DFT results

The (112̄0) face of IrCo₃Ni₂ in No. 156 (d_slab = 6.4 Å) was studied in r²SCAN, where its density of states within about 0.2 eV of the Fermi level equals 0.850 states/eV per atom, its spin polarisation near the Fermi level equals -53.93 % and its largest spin moment on one atom equals 2.161 μB.

Within r²SCAN+SOC, the (101) face of W₃RuIr₂ in No. 123 (d_slab = 10.7 Å) is found to have a density of states within about 0.2 eV of the Fermi level of 0.824 states/eV per atom.

A thin (001)-oriented layer of Al₅Se₈ (thickness ~10 Å, Te replacing the outermost Se atoms) was studied in TM (remark: doubtful), where its density of states within about 0.2 eV of the Fermi level equals 0.246 states/eV per atom.

CrFe2Rh in I4/mmm was studied in BLYP+SOC (remark: doubtful: the run may have ended in a false, metastable or unconverged electronic or spin state), where its density of states within about 0.2 eV of the Fermi level equals 1.425 states/eV per atom and its largest spin moment on one atom equals 0.011 μB.

A thin (101̄0)-oriented layer of CoAuSn₄ (slab thickness ca. 8 Å, Miller indices {211} referred to the underlying cubic lattice) was studied in LDA, where its density of states within about 0.2 eV of the Fermi level equals 0.607 states/eV per atom.

Within PBEsol, the (101) face of VPd₅Cu₄ in No. 123 (d_slab = 11.8 Å) is found to have a density of states within about 0.2 eV of the Fermi level of 0.639 states/eV per atom and a largest spin moment on one atom of 0.000 μB.

The (010) surface of ZrCoGe in Pnma (5.8 Å film) was studied in r²SCAN, where its density of states within about 0.2 eV of the Fermi level equals 0.646 states/eV per atom.

A thin (101̄1)-oriented layer of Ti₄Mo₃ (~11 Å slab cut parallel to {433} of the cubic parent structure, with Ta occupying the outermost Ti sites) was studied in PBEsol, where its density of states within about 0.2 eV of the Fermi level equals 1.512 states/eV per atom.